1. amorphous indium gallium zinc oxide with an atomic ratio of In:Ga:Zn = 5:1:3, In atom (bonded to 5 O and 1 H; to 6 O without the defect; 1.98 Å from the defect) at an O vacancy holding one H (charge +1; as H on metal; the missing O was bonded to 2 In, 1 Ga and 1 Zn; nearest metals In at 2.0 Å, In at 2.2 Å, Zn at 2.5 Å, Ga at 2.8 Å and Zn at 3.6 Å): HSE06 on r2SCAN geometries (remark: such values missed their lab check, which had only other elements; a learned potential made the glass; the structure isn't a minimum in HSE06) ¹¹⁵In quadrupolar coupling constant C_Q -157 MHz